Calculated properties

compound, space group, system, theory, remark, result
LaNiBi, F-43m, -, r²SCAN+rVV10, -, direction-averaged hole mass m_h (harmonic mean) 0.180 m0
berndtite (SnS2), P-3m1, -, rev-vdW-DF2, -, direction-averaged hole mass m_h (harmonic mean) 0.776 m0
Mg4HgPbSe4Te2, Cm, -, GLLB-SC, -, direction-averaged hole mass m_h (harmonic mean) 1.190 m0
KIrTe2, C2/m, -, r2SCAN, doubtful, direction-averaged hole mass m_h (harmonic mean) 1.243 m0
ScBi2SbTe6, Pm, -, MGGAC, -, direction-averaged hole mass m_h (harmonic mean) 0.265 m0
Cd3MgZn2Se5Te, Cm, -, r2SCAN, -, direction-averaged hole mass m_h (harmonic mean) 0.308 m0; alloy formation enthalpy from the Cm parent compounds Cd3Zn3Se5Te and Cd3Mg3Se5Te -8.376 meV/atom
AuI, C2/m, "sheet, 2 layers", rVV10, doubtful, direction-averaged hole mass m_h (harmonic mean) 0.276 m0
SrCa2Mg3O6, C2/m, -, vdW-DF-cx, -, direction-averaged hole mass m_h (harmonic mean) 0.876 m0
wurtzite AlN, -, -, r2SCAN, -, direction-averaged hole mass m_h (harmonic mean) 0.705 m0; median photon energy hν for optical transitions 9.785 eV
Ga2TeS, C2/m, -, r²SCAN+D3(BJ), -, direction-averaged hole mass m_h (harmonic mean) 0.342 m0
BaSrCa4O6, C2/m, -, WC, -, direction-averaged hole mass m_h (harmonic mean) 0.934 m0
Hf2Ni2GaBi, I-42d, -, r2SCAN, -, direction-averaged hole mass m_h (harmonic mean) 0.492 m0